First-principles data

formula, space group, case, method, remark, result
VCu2LiSeS3, Cm, -, PET-OMat-S (machine-learned potential), -, polycrystalline shear wave velocity 2.029 km s⁻¹; elastic Debye temperature θ_D 239.4 K
Ca4NSbTe, Cmcm, -, HSE06, -, theoretical minimum direct band gap 1.777 eV
NaLi2BiI6, R3, "+3% biaxial strain in the (0001) plane, other dimensions held", PBEsol, -, strain energy E_s 7.114 meV per atom; average in-plane stress (σ_xx + σ_yy)/2 (tensile > 0) 1.022 GPa
AuNO2F6, P2/m, at p = 1.5 GPa, r2SCAN+D3(BJ), -, wavenumber of the lowest-lying optical phonon at the Brillouin zone centre (negative if imaginary) 55.06 1/cm
CuNiZr4, Cmmm, -, r2SCAN, -, crystal density 7.139 g/cm^3; average nearest-neighbor distance 2.820 Å; a 4.535 Å; unit-cell parameter b 11.01 Å; c 4.537 Å; mean distance d_avg of the 12 nearest atoms from the Ni site 2.950 Å
Al2GaCo3, P4/mmm, -, r2SCAN, without LO-TO splitting, top zone-centre optical mode 412 1/cm
CuRuHfSi2, I-4m2, under biaxial strain of +1.5% in the (001) plane, MACE-MPA-0 (machine-learned potential), without LO-TO splitting, top zone-centre optical mode 465 1/cm
CrAuSe2, R3m, -, mTASK, -, net spin moment 0.8 μ_B/atom
LaCuSn, P63mc, on the lattice of LaAuSn, PBEsol, -, DOS within ~0.2 eV of E_F 0.182 states/eV per atom
MoHf2SiC4, P3m1, [1-100] axis strained uniaxially by +2.25%, HSE06, -, volume 14 Å³ per atom
CaBi2HfO6, R3, -, HSE06, -, theoretical minimum direct band gap 4.489 eV
SnNiCu2O4, P2/m, -, vdW-DF-cx, doubtful: it includes the strain energy of another functional's geometry, ΔE_f -1.0 eV/atom